Simulation summary

Within r²SCAN, the (331) surface of Sc2PdAl (space group Fm-3m) is found to have a surface energy γ of 1.3 J m⁻².
ReZn15Sn16Sb16P16 (space group P1) was studied in r2SCAN+rVV10 (remark: the magnetic order is undecided), where its max. atomic moment equals 0.07 μB, its net magnetization equals 0.00 T and its absolute spin polarisation at the Fermi level equals 10 %.